* VF<sub>3</sub> (space group #167): r2SCAN+U+rVV10 maximum local magnetic moment 1.54 Bohr magnetons, J<sub>s</sub> 0.49 T, energetic preference for ferromagnetism over the lowest-lying alternative ordering 3 meV per magnetic atom